{"formula": "Si3N4 with an amorphous structure", "case": "one Ar atom, lowest-energy site in one cell, centered 2.36 Å from the nearest atom of the pristine glass, shortest contact Ar–N 2.57 Å", "xc": "rev-vdW-DF2 on r2SCAN+rVV10 geometries", "remark": "not checked against measurements; a learned potential made the glass", "gas insertion energy E_ins (w.r.t. the free gas, negative for binding) [eV]": 1.50}
{"formula": "clean Cu(111)", "case": "ordered monolayer of the thiol C2H6S (R-SH → RS* + ½ H2, R = ethyl)", "xc": "BEEF-vdW on rev-vdW-DF2 geometries", "remark": "not checked against measurements; without the metal adatoms that real thiolates bind; a small difference, which magnifies errors", "differential reaction energy per molecule from 3.64 to 4.55 molecules/nm² (negative = favorable) [eV]": -0.9, "differential reaction energy per molecule from 4.55 to 5.21 molecules/nm² (negative = favorable) [eV]": -0.5}
{"formula": "elementary step SiH3Cl* → SiH2Cl* + H* at the Co/Si-terminated (100) surface of CoSi", "xc": "harmonic transition-state theory on rev-vdW-DF2", "remark": "this method missed its lab check on barriers; it probably has a faster way to split", "200 °C forward rate constant, log10(k/s⁻¹)": 10.3, "300 °C forward rate constant, log10(k/s⁻¹)": 10.8, "400 °C forward rate constant, log10(k/s⁻¹)": 11.2, "common logarithm of the rate constant of the back reaction in s⁻¹ per site, at 300 °C and unit coverages": 9.2, "log10 of the reactive sticking probability at 300 °C": 0.0}
{"formula": "scission of chemisorbed SiH2Cl2 into adsorbed SiH2Cl and adsorbed Cl on CsCl-type RuSi(110) with Ru/Si termination", "xc": "optB88-vdW//rev-vdW-DF2", "remark": "the same calculation in rev-vdW-DF2 missed its lab check; it probably has a faster way to split", "activation energy from the adsorbed reactant [eV]": 0.88, "apparent activation barrier, referenced to the gas-phase reactant [eV]": -0.64}